Computed values

According to r2SCAN+rVV10, K2MgTiO4 (1 0 0) [Pca21] has an E_surf of 0.96 J m⁻². According to r2SCAN meta-GGA, LiMnPd14S16 (0 1 1) [Cm] has an E_surf of 0.81 J m⁻². According to r2SCAN meta-GGA, Hf10Ga7 (10-10) [P-31m] has an E_surf of 1.86 J m⁻². At the r2SCAN meta-GGA level, CuMgAsO4 (1 1 0) [Cmcm] shows an E_surf of 0.91 J m⁻².